Simulation summary

- pyrochlore Pb₂Rh₂O₇: HSE06 calculated minimum direct energy gap 1.27 eV, calculated E_gap with SO coupling 1.16 eV, calculated minimum vertical band gap in the presence of SOC 1.26 eV
- Sr₆Pt(CN₂)₂N₃ [P2₁2₁2, No. 18]: HSE06 calculated minimum direct energy gap 1.11 eV
- TaC₁₀N₂H₁₀Cl₄ [C2/m, No. 12]: HSE06 calculated minimum direct energy gap 1.50 eV
- K₂ScCrSe₄ [P2/m, No. 10]: HSE06 calculated minimum direct energy gap 1.90 eV
- Sr₃GaAs₃ [Pnma, No. 62]: r2SCAN+rVV10 calculated minimum direct energy gap 1.01 eV
- LaCe2UO8 [Pmmm]: HSE06 calculated minimum direct energy gap 2.26 eV
- Rb₃LiPtO₄ [C2/c, No. 15]: HSE06 calculated minimum direct energy gap 1.53 eV
- B3 MgSe: HSE06 calculated minimum direct energy gap 3.67 eV, calculated E_gap with SO coupling 3.53 eV, calculated minimum vertical band gap in the presence of SOC 3.53 eV; vs lab value: band gap = 4.0 eV (zincblende), band gap = 4.05 eV (zinc blende, 300 K)
- C2Br2F4 [P21/c]: HSE06 calculated minimum direct energy gap 5.92 eV, calculated E_gap with SO coupling 5.62 eV, calculated minimum vertical band gap in the presence of SOC 5.75 eV
- YAgW₂O₈ [P-1, No. 2]: HSE06 calculated minimum direct energy gap 3.36 eV, calculated E_gap with SO coupling 2.97 eV, calculated minimum vertical band gap in the presence of SOC 3.32 eV
- Gd₆TcO₁₂ [R-3, No. 148]: HSE06 calculated minimum direct energy gap 1.62 eV
- CsTmZnSe₃ [Cmcm, No. 63]: GW (G0W0 from r2SCAN) (remark: 4f levels left out) calculated minimum direct energy gap 3.90 eV, VBM quasiparticle weight Z 0.79, quasiparticle residue at the bottom of the conduction band 0.81
- K₆NpO₆ [R-3, No. 148]: HSE06 calculated minimum direct energy gap 4.21 eV
- Ba3EuRu2O9 [P63/mmc]: HSE06 calculated minimum direct energy gap 1.21 eV
- Au3InTiTe4 [P-43m]: HSE06 calculated minimum direct energy gap 1.77 eV, calculated E_gap with SO coupling 1.45 eV, calculated minimum vertical band gap in the presence of SOC 1.65 eV
- Na₂ZrGeTe₄ [P2/m, No. 10]: HSE06 calculated minimum direct energy gap 0.71 eV, calculated E_gap with SO coupling 0.46 eV, calculated minimum vertical band gap in the presence of SOC 0.62 eV
- PbCdTeO₆ [P-31c, No. 163]: HSE06 calculated minimum direct energy gap 2.28 eV, calculated E_gap with SO coupling 2.20 eV, calculated minimum vertical band gap in the presence of SOC 2.28 eV
- YbRe₃O₁₂ [P6₃/m, No. 176]: r2SCAN calculated minimum direct energy gap 0.94 eV, calculated E_gap with SO coupling 0.73 eV
- C₁₇H₃₈N₄O₃ [P1, No. 1]: HSE06 calculated minimum direct energy gap 5.78 eV, calculated E_gap with SO coupling 5.72 eV
- MgAlIO₆ [P-31c, No. 163]: HSE06 calculated minimum direct energy gap 4.83 eV, calculated E_gap with SO coupling 4.73 eV, calculated minimum vertical band gap in the presence of SOC 4.84 eV
- KBa2Ni2F9 [R3m]: HSE06 calculated minimum direct energy gap 6.40 eV
- alpha-AgCuPO₄: HSE06 calculated minimum direct energy gap 3.01 eV
- Mg₂V(PO₄)(P₂O₇) [P2₁/c, No. 14]: r2SCAN+U calculated minimum direct energy gap 1.74 eV
- Rb₂HfI₄Br₂ [I4/mmm, No. 139]: HSE06 calculated minimum direct energy gap 3.06 eV, calculated E_gap with SO coupling 2.89 eV, calculated minimum vertical band gap in the presence of SOC 2.89 eV
- Ba₂BiIrO₆ [P-1, No. 2]: HSE06 calculated minimum direct energy gap 1.31 eV
- K5AgI6 [C2/m]: r2SCAN+rVV10 calculated minimum direct energy gap 3.45 eV, calculated E_gap with SO coupling 3.26 eV
- AuInCl4 [I-4]: HSE06 calculated minimum direct energy gap 3.01 eV, calculated E_gap with SO coupling 2.69 eV, calculated minimum vertical band gap in the presence of SOC 2.74 eV
- Ba₂Pb₃O₈ [C2/m, No. 12]: HSE06 calculated minimum direct energy gap 2.72 eV, calculated E_gap with SO coupling 2.48 eV, calculated minimum vertical band gap in the presence of SOC 2.72 eV
- Li₂CoGeS₄ [Pc, No. 7]: HSE06 calculated minimum direct energy gap 3.18 eV
- EuPa₂O₆ [P-3m1, No. 164]: HSE06 calculated minimum direct energy gap 0.26 eV
- NiPO₄ [P2₁/c, No. 14]: HSE06 calculated minimum direct energy gap 3.05 eV
- K2Li2UTe4 [C2/m]: HSE06 calculated minimum direct energy gap 2.01 eV